LAK on r2SCAN geometries gives a Zn atom (bonded to 4 O; 2.98 Å from the defect) at an O vacancy (charge +2; the missing O was bonded to 2 In and 2 Ga; nearest metals Ga at 2.2 Å, In at 2.3 Å, Ga at 2.3 Å, In at 2.7 Å and Zn at 3.0 Å) in non-crystalline InGaZnO4 (remark: such values missed their lab check; a learned potential made the glass; includes a lasting rearrangement of the glass) a ⁶⁷Zn quadrupolar coupling constant C_Q of 35.0 MHz.